Computed values

formula & symmetry & system & functional & result \\
\hline
orthorhombic Ga3Ir4ScLa2 & C222 & substitutional barium on the lanthanum site, 1 in 6 & vdW-DF & density of states N(E) averaged over approximately EF ± 0.4 eV 0.546 states/eV per atom \\
monoclinic Ag7Pt5 & Pm & neutral oxygen in an interstitial position, 36-atom cell & r2SCAN & density of states N(E) averaged over approximately EF ± 0.4 eV 0.449 states/eV per atom \\
tetragonal In2PdPtBa & P4/nmm & neutral barium self-interstitial, 30-atom cell & rev-vdW-DF2 & density of states N(E) averaged over approximately EF ± 0.4 eV 0.525 states/eV per atom \\
orthorhombic TiScMgS4 & Imma & substitutional hafnium on the titanium site, 1 in 4 & PBEsol & density of states N(E) averaged over approximately EF ± 0.4 eV 0.425 states/eV per atom; spin polarization near EF 40.67 %; total magnetic moment per cell 3.035 μ_B; largest local magnetic moment (spin contribution) 0.679 μ_B \\
tetragonal ordered LaPd2Ga1.5Al0.5 & P-4m2 & - & HSE06 & density of states N(E) averaged over approximately EF ± 0.4 eV 0.561 states/eV per atom \\
monoclinic Bi5Pb2Ba4 & P2/m & - & HISS & density of states N(E) averaged over approximately EF ± 0.4 eV 0.368 states/eV per atom \\
tetragonal Cu6AgIr & P4/mmm & neutral copper on the silver site, 32-atom cell & r2SCAN+SOC & density of states N(E) averaged over approximately EF ± 0.4 eV 0.566 states/eV per atom \\
Au3Ag2 & I4/mmm & neutral Au vacancy (next to 4 Ag and 8 Au), 25-atom cell & rMS-RPBEl & density of states N(E) averaged over approximately EF ± 0.4 eV 0.258 states/eV per atom \\
tetragonal Ni2TaGe3 & P4/mmm & - & SCAN & density of states N(E) averaged over approximately EF ± 0.4 eV 0.583 states/eV per atom \\
tetragonal Ni5TiSi & P4/mmm & substitutional cobalt on the nickel site (12-fold site), 1 in 20 & HSE06 & density of states N(E) averaged over approximately EF ± 0.4 eV 0.108 states/eV per atom \\
ZrTa2Pt2Se10 & P3m1 & Bi substituting for Pt (site 2 of 2), 1 in 6 & rVV10 & density of states N(E) averaged over approximately EF ± 0.4 eV 0.399 states/eV per atom \\
WTa3Se8 & - & 2D form & MS-PBEl & density of states N(E) averaged over approximately EF ± 0.4 eV 0.449 states/eV per atom \\
triclinic VTi2Ta3C6 & P-1 & neutral nitrogen in an interstitial position, 24-atom cell & HSE06 & density of states N(E) averaged over approximately EF ± 0.4 eV 0.265 states/eV per atom \\
tetragonal Ta3Si2 & P4/mbm & - & HSE06 & density of states N(E) averaged over approximately EF ± 0.4 eV 0.408 states/eV per atom \\
orthorhombic ZrCaN2 & Imma & - & PBEsol & density of states N(E) averaged over approximately EF ± 0.4 eV 0.135 states/eV per atom \\
tetragonal AgPt3La2Si4 & P-4m2 & - & HSE06 & density of states N(E) averaged over approximately EF ± 0.4 eV 0.348 states/eV per atom; Hill shear modulus 69.96 GPa; polycrystalline Young's modulus (Hill) 180.4 GPa; C11 242.1 GPa; C12 75.00 GPa; C13 106.7 GPa \\
hexagonal InAgNi2 & P-6m2 & substitutional zinc on the indium site (9-fold site), 1 in 9 & r2SCAN & density of states N(E) averaged over approximately EF ± 0.4 eV 0.919 states/eV per atom \\
rhombohedral Sb8Te3 & R-3m & - & r2SCAN+D3(BJ) & density of states N(E) averaged over approximately EF ± 0.4 eV 0.179 states/eV per atom \\
Ba3In5 & P63/mmc & Pb substituting for In (3-fold site), 1 in 20 & HISS & density of states N(E) averaged over approximately EF ± 0.4 eV 0.371 states/eV per atom \\
tetragonal SnAg3 & I4/mmm & - & HSE06 & density of states N(E) averaged over approximately EF ± 0.4 eV 0.240 states/eV per atom \\
tetragonal Ag2Au2Sr & I4/mmm & substitutional indium on the silver site, 1 in 10 & r2SCAN+SOC & density of states N(E) averaged over approximately EF ± 0.4 eV 0.359 states/eV per atom \\
tetragonal ordered W0.6Mo0.4Si2 & I4/mmm & - & TPSS & density of states N(E) averaged over approximately EF ± 0.4 eV 0.119 states/eV per atom \\
δ-Al3Pd2 & - & substitutional indium on the palladium site, 1 in 18 & r2SCAN & density of states N(E) averaged over approximately EF ± 0.4 eV 0.205 states/eV per atom \\
beta-PbLi & - & - & optB88-vdW & density of states N(E) averaged over approximately EF ± 0.4 eV 0.362 states/eV per atom \\